Calculated properties

1. monoclinic HfO2 in P21/c, interstitial C, net spin 0 μB at charge +4 and 1 μB at charge +3, in a metastable form at charge +4: HISS + one-dimensional multiphonon theory with HSE06 coupling (remark: one charge is never the lowest (negative U); the host also self-traps holes; the repulsion is overstated; such values missed their lab check badly, and real capture can be far faster) σp(T = 300 K) for direct multiphonon capture of a hole at a defect of charge +3 4.1e-22 cm²
2. CuAu-I ordered InGaAs2 in P-4m2, Ir on Ga's site, net spin 1 μB at charge +1 and 2 μB at charge 0: HISS + one-dimensional multiphonon theory with HSE06 coupling (remark: the spin is unsure; from an extrapolated curve; other routes probably dominate; such values missed their lab check badly, and real capture can be far faster) direct multiphonon electron capture cross-section at room temperature, charge state +1 1.1e-23 cm²
3. InGaZnO4 in P2/m, interstitial F, with its cations ordered, net spin 2 μB at charge +1 and 1 μB at charge 0, in a metastable form at charge 0: HSE06 + one-dimensional multiphonon theory (remark: the same atoms are lower as another defect; the carrier changes its orbital on the way; from an extrapolated curve; such values missed their lab check badly, and real capture can be far faster) σp(T = 300 K) for direct multiphonon capture of a hole at a defect of charge 0 1.7e-17 cm², σp(T = 150 K) for direct multiphonon capture of a hole at a defect of charge 0 2e-18 cm², σp(T = 450 K) for direct multiphonon capture of a hole at a defect of charge 0 4.2e-17 cm², hole capture coefficient Cp at room temperature by direct multiphonon capture, initial charge state 0 1.4e-10 cm³/s, local Arrhenius activation energy of the cross-section for capturing a hole at charge 0, near 300 K 0.07 eV
4. elemental silicon-I, Al–Au complex (Al_Si–Au_Si), net spin 1 μB at charge -1 and 0 μB at charge -2: HSE06 + one-dimensional multiphonon theory (remark: such values missed their lab check badly, and real capture can be far faster) direct multiphonon electron capture cross-section at room temperature, charge state -1 4e-17 cm², direct multiphonon electron capture cross-section at 150 K, charge state -1 2.1e-17 cm², direct multiphonon electron capture cross-section at 450 K, charge state -1 4.8e-17 cm², Cn (300 K, direct multiphonon capture, defect charge q = -1 before capture) 8.3e-10 cm³/s, Eσ for electron capture near 300 K, initial charge state q = -1 0.02 eV
5. β-trisilicon tetranitride in P63/m, #176, Ag atom occupying a Si lattice site (Ag_Si), net spin 4 μB at charge +1 and 3 μB at charge 0: HSE06 + one-dimensional multiphonon theory (remark: the spin is unsure; such values missed their lab check badly, and real capture can be far faster) σp(T = 300 K) for direct multiphonon capture of a hole at a defect of charge 0 1e-15 cm², σp(T = 150 K) for direct multiphonon capture of a hole at a defect of charge 0 1.5e-15 cm², σp(T = 450 K) for direct multiphonon capture of a hole at a defect of charge 0 8.5e-16 cm², hole capture coefficient Cp at room temperature by direct multiphonon capture, initial charge state 0 1.2e-08 cm³/s, local Arrhenius activation energy of the cross-section for capturing a hole at charge 0, near 300 K -0.01 eV
6. wurtzite gallium mononitride in P63mc, #186, F atom occupying a N lattice site (F_N), net spin 0 μB at charge +2 and 1 μB at charge +1: r2SCAN + one-dimensional multiphonon theory with HSE06 coupling (remark: one charge is never the lowest (negative U); one vibration describes it poorly; such values missed their lab check badly, and real capture can be far faster) σp(T = 300 K) for direct multiphonon capture of a hole at a defect of charge +1 1.8e-21 cm²
7. 4H-carborundum, Cl–vacancy complex (Cl_C–V_C), on the hexagonal site of C and the hexagonal site of C, net spin 1 μB at charge 0 and 0 μB at charge -1: HISS + one-dimensional multiphonon theory with HSE06 coupling (remark: such values missed their lab check badly, and real capture can be far faster) direct multiphonon electron capture cross-section at room temperature, charge state 0 1.5e-14 cm²
8. baddeleyite (zirconium(IV) oxide), Co atom occupying a Zr lattice site (Co_Zr), net spin 5 μB at charge +2 and 4 μB at charge +1: DD-r2SCAN + one-dimensional multiphonon theory with HSE06 coupling (remark: the same atoms are lower as another defect; the spin is unsure; the host also self-traps holes; from an extrapolated curve; such values missed their lab check badly, and real capture can be far faster) σp(T = 300 K) for direct multiphonon capture of a hole at a defect of charge +1 1.5e-17 cm²